First-principles data

KCuCl3 (potassium trichlorocuprate(II)) (Pnma) by HSE → HSE06 mean altermagnetic band splitting 0.012 eV
Bi2MnFeO6 (P1) by a test of r²SCAN's magnetic order (no splitting calculated) (remark: not an altermagnet) → HSE06 mean altermagnetic band splitting 0.000 eV
MnTiO3 (R3c) by HSE → HSE06 mean altermagnetic band splitting 0.019 eV
GaRuO4 (P-421m) by HSE → HSE06 mean altermagnetic band splitting 0.059 eV
FeMoO4 (iron(II) molybdate) (P2/c) by a test of r²SCAN+U's magnetic order (no splitting calculated) (remark: not an altermagnet) → HSE06 mean altermagnetic band splitting 0.000 eV
TiRuO4 (Cc) by HSE → HSE06 mean altermagnetic band splitting 0.050 eV
quadruple perovskite NdCu3Fe4O12 by a test of r²SCAN+U's magnetic order (no splitting calculated) (remark: not an altermagnet) → HSE06 mean altermagnetic band splitting 0.000 eV
MnCrVS3 (P6322) by a test of r²SCAN+rVV10's magnetic order (no splitting calculated) (remark: not an altermagnet) → HSE06 mean altermagnetic band splitting 0.000 eV
CuO (P42/mmc) by a test of r²SCAN+U's magnetic order (no splitting calculated) (remark: not an altermagnet) → HSE06 mean altermagnetic band splitting 0.000 eV
SrCaScRuO6 (P21) by HSE → HSE06 mean altermagnetic band splitting 0.023 eV
MnScVO5 (C2/c) by HSE → HSE06 mean altermagnetic band splitting 0.114 eV
BaCoP2O7 (P-1) by a test of r²SCAN+U's magnetic order (no splitting calculated) → HSE06 mean altermagnetic band splitting 0.000 eV
BaCuRuO5 (P42/mmc) by a test of r²SCAN's magnetic order (no splitting calculated) (remark: not an altermagnet) → HSE06 mean altermagnetic band splitting 0.000 eV
CoFe3V2O10 (P1) by a test of r²SCAN+U's magnetic order (no splitting calculated) (remark: not an altermagnet) → HSE06 mean altermagnetic band splitting 0.000 eV
BaSm2CuO5 (P4/mbm) by a test of r²SCAN's magnetic order (no splitting calculated) → HSE06 mean altermagnetic band splitting 0.000 eV
V2SF4 (P4/nmm) by HSE → HSE06 mean altermagnetic band splitting 0.009 eV